Simulation summary

According to PBEsol on r²SCAN geometries, an La atom occupying an Ta site in amorphous Ta4N5 (averaged over sites) (remark: not checked against measurements; a learned potential made the glass; some hops differ from the host atom's; only 2 sites gave a value; sites were chosen for an easy hop of the host's atom) has a binding energy to a neighbouring Ta vacancy (positive if they attract) of 0.46 eV and an activation energy of the vacancy hop relative to Ta's own (barrier difference less binding) of -0.07 eV. At the r2SCAN meta-GGA level, an Cu atom occupying an Ta site in amorphous Ta4N (averaged over sites) (remark: not checked against measurements; a learned potential made the glass; some hops differ from the host atom's; sites were chosen for an easy hop of the host's atom) shows a binding energy to a neighbouring Ta vacancy (positive if they attract) of -0.08 eV and an activation energy of the vacancy hop relative to Ta's own (barrier difference less binding) of -0.14 eV. According to RPBE on r²SCAN geometries, Bi on Ta's site in amorphous TaN (mean over sites) (remark: not checked against measurements; a learned potential made the glass; some hops differ from the host atom's; only 2 sites gave a value; sites were chosen for an easy hop of the host's atom) has a binding energy to a neighbouring Ta vacancy (positive if they attract) of 2.10 eV. According to r2SCAN meta-GGA, an Re atom occupying an Ta site in amorphous Ta36Si14N50 (averaged over sites) (remark: not checked against measurements; a learned potential made the glass; only 1 site gave a value; sites were chosen for an easy hop of the host's atom) has a binding energy to a neighbouring Ta vacancy (positive if they attract) of -1.21 eV. According to PBEsol on r²SCAN geometries, an B atom occupying an Ta site in amorphous Ta4N5 (averaged over sites) (remark: not checked against measurements; a learned potential made the glass; some hops differ from the host atom's; only 2 sites gave a value; sites were chosen for an easy hop of the host's atom) has a binding energy to a neighbouring Ta vacancy (positive if they attract) of -0.15 eV and an activation energy of the vacancy hop relative to Ta's own (barrier difference less binding) of -0.14 eV. According to r2SCAN meta-GGA, an Mo atom occupying an Ta site in amorphous TaN (averaged over sites) (remark: not checked against measurements; a learned potential made the glass; some hops don't start from their lowest state; some hops differ from the host atom's; sites were chosen for an easy hop of the host's atom) has a binding energy to a neighbouring Ta vacancy (positive if they attract) of -0.32 eV. At the r2SCAN meta-GGA level, an Zn atom occupying an Ta site in amorphous Ta50Si20N30 (averaged over sites) (remark: not checked against measurements; a learned potential made the glass; some hops differ from the host atom's; sites were chosen for an easy hop of the host's atom) shows a binding energy to a neighbouring Ta vacancy (positive if they attract) of 0.20 eV. According to RPBE on r²SCAN geometries, an Al atom occupying an Ta site in amorphous TaC (averaged over sites) (remark: not checked against measurements; a learned potential made the glass; some hops don't start from their lowest state; only 2 sites gave a value; sites were chosen for an easy hop of the host's atom) has a binding energy to a neighbouring Ta vacancy (positive if they attract) of -0.03 eV and an activation energy of the vacancy hop relative to Ta's own (barrier difference less binding) of -1.13 eV. According to r2SCAN meta-GGA, Mo on Ta's site in amorphous Cu50Ta50 (mean over sites) (remark: not checked against measurements; a learned potential made the glass; some hops don't start from their lowest state; only 2 sites gave a value; sites were chosen for an easy hop of the host's atom) has a binding energy to a neighbouring Ta vacancy (positive if they attract) of -0.37 eV and a barrier to hop into a neighbouring Ta vacancy of 0.65 eV. At the r2SCAN meta-GGA level, an Au atom occupying an Ta site in amorphous Ru37Ta37N26 (averaged over sites) (remark: not checked against measurements; a learned potential made the glass; only 1 site gave a value; sites were chosen for an easy hop of the host's atom) shows a binding energy to a neighbouring Ta vacancy (positive if they attract) of -0.35 eV, a barrier to hop into a neighbouring Ta vacancy of 0.92 eV and an activation energy of the vacancy hop relative to Ta's own (barrier difference less binding) of -0.20 eV. At the PBEsol on r²SCAN geometries level, an Rh atom occupying an Ta site in amorphous Ir45Ta55 (averaged over sites) (remark: not checked against measurements; a learned potential made the glass; only 2 sites gave a value; sites were chosen for an easy hop of the host's atom) shows a binding energy to a neighbouring Ta vacancy (positive if they attract) of -0.74 eV and a barrier to hop into a neighbouring Ta vacancy of 0.51 eV. According to RPBE on r²SCAN geometries, an B atom occupying an Ta site in amorphous Ru50Ta50 (averaged over sites) (remark: not checked against measurements; a learned potential made the glass; some hops differ from the host atom's; only 1 site gave a value; sites were chosen for an easy hop of the host's atom) has a binding energy to a neighbouring Ta vacancy (positive if they attract) of 0.35 eV. At the RPBE on r²SCAN geometries level, an Na atom occupying an Ta site in amorphous Ta50C25N25 (averaged over sites) (remark: not checked against measurements; a learned potential made the glass; only 1 site gave a value; sites were chosen for an easy hop of the host's atom) shows a binding energy to a neighbouring Ta vacancy (positive if they attract) of -0.10 eV, a barrier to hop into a neighbouring Ta vacancy of 0.35 eV and an activation energy of the vacancy hop relative to Ta's own (barrier difference less binding) of -1.15 eV. At the PBEsol on r²SCAN geometries level, an Mo atom occupying an Ta site in amorphous Ru37Ta37N26 (averaged over sites) (remark: not checked against measurements; a learned potential made the glass; some hops differ from the host atom's; only 2 sites gave a value; sites were chosen for an easy hop of the host's atom) shows a binding energy to a neighbouring Ta vacancy (positive if they attract) of -0.18 eV and an activation energy of the vacancy hop relative to Ta's own (barrier difference less binding) of 0.15 eV. At the r2SCAN meta-GGA level, an Rh atom occupying an Ta site in amorphous Ta50N32O18 (averaged over sites) (remark: not checked against measurements; a learned potential made the glass; some hops differ from the host atom's; sites were chosen for an easy hop of the host's atom) shows a binding energy to a neighbouring Ta vacancy (positive if they attract) of -0.15 eV. At the RPBE on r²SCAN geometries level, B on Ta's site in amorphous TaN (mean over sites) (remark: not checked against measurements; a learned potential made the glass; some hops differ from the host atom's; some hops don't start from their lowest state; sites were chosen for an easy hop of the host's atom) shows a binding energy to a neighbouring Ta vacancy (positive if they attract) of 0.67 eV and an activation energy of the vacancy hop relative to Ta's own (barrier difference less binding) of -0.58 eV. At the RPBE on r²SCAN geometries level, an Cu atom occupying an Ta site in amorphous TaN (averaged over sites) (remark: not checked against measurements; a learned potential made the glass; some hops differ from the host atom's; only 1 site gave a value; sites were chosen for an easy hop of the host's atom) shows a binding energy to a neighbouring Ta vacancy (positive if they attract) of 0.12 eV. At the PBEsol on r²SCAN geometries level, an Sn atom occupying an Ta site in amorphous Cu50Ta50 (averaged over sites) (remark: not checked against measurements; a learned potential made the glass; only 2 sites gave a value; sites were chosen for an easy hop of the host's atom) shows a binding energy to a neighbouring Ta vacancy (positive if they attract) of 0.38 eV and a barrier to hop into a neighbouring Ta vacancy of 0.21 eV. According to r2SCAN meta-GGA, an Ru atom occupying an Ta site in amorphous Ta50C25N25 (averaged over sites) (remark: not checked against measurements; a learned potential made the glass; sites were chosen for an easy hop of the host's atom) has a binding energy to a neighbouring Ta vacancy (positive if they attract) of -0.65 eV. At the PBEsol on r²SCAN geometries level, an Mo atom occupying an Ta site in amorphous Ta50Si20N30 (averaged over sites) (remark: not checked against measurements; a learned potential made the glass; sites were chosen for an easy hop of the host's atom) shows a binding energy to a neighbouring Ta vacancy (positive if they attract) of -0.18 eV. At the r2SCAN meta-GGA level, an Rh atom occupying an Ta site in amorphous Ta2N (averaged over sites) (remark: not checked against measurements; a learned potential made the glass; some hops differ from the host atom's; only 1 site gave a value; sites were chosen for an easy hop of the host's atom) shows a binding energy to a neighbouring Ta vacancy (positive if they attract) of 0.02 eV and an activation energy of the vacancy hop relative to Ta's own (barrier difference less binding) of -0.14 eV. At the RPBE on r²SCAN geometries level, an Ir atom occupying an Ta site in amorphous Ta50N32O18 (averaged over sites) (remark: not checked against measurements; a learned potential made the glass; some hops differ from the host atom's; sites were chosen for an easy hop of the host's atom) shows a binding energy to a neighbouring Ta vacancy (positive if they attract) of 0.48 eV. According to PBEsol on r²SCAN geometries, an Ti atom occupying an Ta site in amorphous Ta50Si20N30 (averaged over sites) (remark: not checked against measurements; a learned potential made the glass; sites were chosen for an easy hop of the host's atom) has a binding energy to a neighbouring Ta vacancy (positive if they attract) of -0.02 eV, a barrier to hop into a neighbouring Ta vacancy of 1.18 eV and an activation energy of the vacancy hop relative to Ta's own (barrier difference less binding) of -0.53 eV. According to PBEsol on r²SCAN geometries, an Ru atom occupying an Ta site in amorphous Ta50Si20N30 (averaged over sites) (remark: not checked against measurements; a learned potential made the glass; sites were chosen for an easy hop of the host's atom) has a binding energy to a neighbouring Ta vacancy (positive if they attract) of -0.16 eV, a barrier to hop into a neighbouring Ta vacancy of 1.39 eV and an activation energy of the vacancy hop relative to Ta's own (barrier difference less binding) of -0.20 eV.